Calculations on the reaction O-Si(OMe)3* + H2O → O-Si(OH)(OMe)2* + MeOH (co-reactant's ligand exchange; following O-H* + Si(OMe)4 → O-Si(OMe)3* + MeOH; the grafted Si is bonded to one O of the surface) on a-SiO2 with 4.1 OH/nm² (lateral cell area of 1.45 nm²) with ωB97M-V//r2SCAN+rVV10 with a CCSD(T) cluster correction (remark: not checked against measurements; one patch of a glass that a learned potential made) yield an adsorption energy prior to reaction, negative for binding of -0.43 eV, an E(separated products) − E(separated reactants) of 0.29 eV, a reaction energy excluding product desorption (separated reactants to adsorbed products) of -0.04 eV and a desorption energy E_des (gaseous product) of 0.34 eV.